Computed values

an M-phase (P21/c) HfO₂ (1̄11) film with 6 layers of metal ions and vacuum on both sides (p(2×1), clean surfaces, 2 Y on Hf sites plus 1 O vacancy per 87 Å², dopants one cation layer below the surface) was studied in r²SCAN+rVV10 (remark: not checked against measurements; includes a move of the O vacancy to the surface; the k-mesh can miss a band edge), where its IE (dopant-side face) equals 6.50 eV, its ionisation energy of the far face equals 6.84 eV, its electron affinity of the surface near the dopants equals 2.29 eV, its EA (far face) equals 2.63 eV and its computed band gap (counting any surface states) equals 4.22 eV. Within HSE, an O vacancy near the interface of SiO₂ on the polar faces of Al₀.₂₅Ga₀.₇₅N (depth 1.4 Å in a-SiO₂ from interface 2 with the N face (0001̄) of Al₀.₂₅Ga₀.₇₅N, site with 2 Si neighbours) (remark: one site in one model) is found to have a M_tot (spin) for charge state +1 of 1 μ_B, a shortest distance between Si atoms on opposite sides of the vacancy, charge state +1 of 3.58 Å and a largest Hirshfeld atomic magnetic moment, on Si, in charge state +1 of 0.48 μ_B. Within r²SCAN+rVV10//rev-vdW-DF2, the reaction Al(C2H5)(dmap)* → Al(dmap)* + C2H5* on Al/Cu-terminated η2-CuAl(001) (axes b < c < a) (dmap: 1-dimethylamino-2-propoxide) (remark: this method puts whole depositions too far uphill) is found to have an energy change of the surface reaction, each species adsorbed on its own of -0.16 eV. Within HSE, the S-As pair (S_Si–As_Si) in c-Si (charge 0, spin 1/2, about Cs symmetry, nucleus: Si with 1 S at 2.30 Å and 3 Si at 2.33 to 2.35 Å, with the most spin, mean of 2 alike) (remark: the cell is far too small for this state; the isotropic part lacks core polarization) is found to have a ²⁹Si a_iso of -34.1 MHz and an anisotropic ²⁹Si hyperfine constant b (A∥ = a + 2b) of -9.51 MHz.